Calculated properties

Calculations on IrTiCa2O6 (space group P21/c) with r2SCAN yield a shear modulus of 88 GPa and a Young's modulus of 230 GPa.
Calculations on Ti4C3 (space group Cmmm) with r2SCAN yield a volume of 11.5 Å³ per atom.